Compound; Symmetry; Method; Enthalpy of formation [eV per atom]
Pb7C3Ge4; R3m; PET-MAD-S 1.6 (machine-learned potential); 0.88